Calculated properties

r2SCAN predicts that Co₄GaHf (F4̄3m, cubic) has a ħω_p (intraband, unscreened) of 3.40 eV, a lowest plasmon excitation energy of 16.68 eV, a LSPR quality factor −ε′/ε″ (λ = 633 nm) of 0.08, a solar-weighted absorptance of an optically thick sample of 40 %, a VLT (10 nm film) of 18 % and an avg. Im ε_inter for λ from 800 to 2500 nm of 43. r2SCAN gives Bi₄Rh₇S₄ (C2/m, monoclinic) a ħω_p (intraband, unscreened) of 2.22 eV, a lowest principal unscreened plasma frequency of 1.95 eV, a lowest plasmon excitation energy of 20.22 eV, a solar-weighted absorptance of an optically thick sample of 46 %, a VLT (10 nm film) of 24 % and a width of the energy range where the principal components of Re ε differ in sign of 0.00 eV. r2SCAN gives AgAu2Al2 (P4/mbm) a ħω_p (intraband, unscreened) of 6.64 eV, a lowest principal unscreened plasma frequency of 6.09 eV, a lowest plasmon excitation energy of 13.90 eV, a LSPR quality factor −ε′/ε″ (λ = 633 nm) of 1.2, a solar-weighted absorptance of an optically thick sample of 23 % and a VLT (10 nm film) of 19 %. r2SCAN gives CuGa (C2/m) a ħω_p (intraband, unscreened) of 7.63 eV, a lowest principal unscreened plasma frequency of 7.30 eV, a lowest plasmon excitation energy of 14.35 eV, a LSPR quality factor −ε′/ε″ (λ = 633 nm) of 0.52, a solar-weighted absorptance of an optically thick sample of 29 % and a VLT (10 nm film) of 16 %. r2SCAN predicts that C₃Hf₂W₂ (C2/m, monoclinic) has a ħω_p (intraband, unscreened) of 4.31 eV, a lowest principal unscreened plasma frequency of 3.72 eV, a lowest plasmon excitation energy of 22.96 eV, a solar-weighted absorptance of an optically thick sample of 48 %, a VLT (10 nm film) of 29 % and a width of the energy range where the principal components of Re ε differ in sign of 0.00 eV. r2SCAN gives AlAu₃Mg (Pmmm, orthorhombic) a ħω_p (intraband, unscreened) of 7.23 eV, a lowest principal unscreened plasma frequency of 6.79 eV, a lowest plasmon excitation energy of 14.71 eV, a LSPR quality factor −ε′/ε″ (λ = 633 nm) of 1.3, a solar-weighted absorptance of an optically thick sample of 20 % and a VLT (10 nm film) of 26 %. r2SCAN predicts that Pd₄Si₄Sr (I4/m, tetragonal) has a ħω_p (intraband, unscreened) of 2.51 eV, a lowest principal unscreened plasma frequency of 2.18 eV, a lowest plasmon excitation energy of 14.69 eV, a solar-weighted absorptance of an optically thick sample of 55 %, a VLT (10 nm film) of 21 % and a width of the energy range where the principal components of Re ε differ in sign of 0.00 eV. r2SCAN predicts that MoScSi (Pnma, orthorhombic) has a ħω_p (intraband, unscreened) of 2.92 eV, a lowest principal unscreened plasma frequency of 2.35 eV, a lowest plasmon excitation energy of 18.39 eV, a solar-weighted absorptance of an optically thick sample of 47 %, a VLT (10 nm film) of 20 % and a width of the energy range where the principal components of Re ε differ in sign of 0.00 eV. r2SCAN gives Ba2YbReO6 (Fm-3m) a ħω_p (intraband, unscreened) of 1.61 eV, a lowest plasmon excitation energy of 1.13 eV, a transparency bandwidth above the plasmon resonance of 0.00 eV, a solar-weighted absorptance of an optically thick sample of 81 %, a VLT (10 nm film) of 93 % and an avg. Im ε_inter for λ from 800 to 2500 nm of 4.3. r2SCAN gives La₄NiZn₃ (P4/mmm, tetragonal) a ħω_p (intraband, unscreened) of 3.93 eV, a lowest principal unscreened plasma frequency of 3.08 eV, a lowest plasmon excitation energy of 11.83 eV, a LSPR quality factor −ε′/ε″ (λ = 633 nm) of 0.15, a solar-weighted absorptance of an optically thick sample of 38 % and a VLT (10 nm film) of 21 %. r2SCAN predicts that SiSn₃Zr₅ (P6₃/mcm, hexagonal) has a ħω_p (intraband, unscreened) of 2.83 eV, a lowest principal unscreened plasma frequency of 2.17 eV, a lowest plasmon excitation energy of 17.00 eV, a solar-weighted absorptance of an optically thick sample of 48 %, a VLT (10 nm film) of 24 % and a width of the energy range where the principal components of Re ε differ in sign of 0.00 eV. r2SCAN gives HfRu₂Si (Cmcm, orthorhombic) a ħω_p (intraband, unscreened) of 3.14 eV, a lowest principal unscreened plasma frequency of 2.91 eV, a lowest plasmon excitation energy of 22.33 eV, a solar-weighted absorptance of an optically thick sample of 49 %, a VLT (10 nm film) of 18 % and a width of the energy range where the principal components of Re ε differ in sign of 0.00 eV. r2SCAN gives AsC₂Hf₄ (Cmcm, orthorhombic) a ħω_p (intraband, unscreened) of 3.05 eV, a lowest principal unscreened plasma frequency of 2.27 eV, a lowest plasmon excitation energy of 20.16 eV, a solar-weighted absorptance of an optically thick sample of 50 %, a VLT (10 nm film) of 35 % and a width of the energy range where the principal components of Re ε differ in sign of 0.00 eV. r2SCAN predicts that Al₃Pt₄Y₂Zn (P4̄m2, tetragonal) has a ħω_p (intraband, unscreened) of 4.47 eV, a lowest principal unscreened plasma frequency of 3.40 eV, a lowest plasmon excitation energy of 14.21 eV, a LSPR quality factor −ε′/ε″ (λ = 633 nm) of 0.57, a solar-weighted absorptance of an optically thick sample of 37 % and a VLT (10 nm film) of 37 %. r2SCAN gives W3RuIr2 (P4/mmm) a ħω_p (intraband, unscreened) of 7.07 eV, a lowest principal unscreened plasma frequency of 5.08 eV, a solar-weighted absorptance of an optically thick sample of 36 %, a VLT (10 nm film) of 14 %, a width of the energy range where the principal components of Re ε differ in sign of 0.00 eV and an avg. Im ε_inter for λ from 800 to 2500 nm of 28. r2SCAN gives ZrIr4Ga3 (P4/mmm) a ħω_p (intraband, unscreened) of 5.31 eV, a lowest principal unscreened plasma frequency of 4.19 eV, a lowest plasmon excitation energy of 19.96 eV, a solar-weighted absorptance of an optically thick sample of 46 %, a VLT (10 nm film) of 24 % and a width of the energy range where the principal components of Re ε differ in sign of 0.28 eV.